{"formula": "(10-10) wurtzite ZnSe surface", "case": "3.5 Å film", "xc": "HSE06@PBE", "E_vac − E_VBM [eV]": 6.44, "measured": "ZnSe (phase not stated): ionisation energy = 6.82 eV (photothreshold)"}